First-principles data

In the lab, Fe (Im-3m) shows an ordered moment of 2.22 μB (bcc, for Fe, polarised neutron diffraction). When α-Fe is calculated with PBE, the density of states within about 0.2 eV of the Fermi level is 0.944 states/eV per atom, the mean Fermi velocity is 4.140 10⁵ m/s, the spin polarisation near the Fermi level is 45.66 % and the largest spin moment on one atom is 2.115 μB.
We ran PBE on SnBaO$_2$ (#14) and found that its mean electron effective mass is 0.77 m_e.
When Ag2CdNI (P4/mmm) is calculated with PET-OMAD-S (machine-learned potential), the highest zone-centre vibration of the computed cell is 496.1 cm⁻¹.
When the (010) face of BiGaZr$_2$ (#38) (7.8 Å film) is calculated with PET-OMat-S (machine-learned potential), the surface energy is 1.27 J/m2.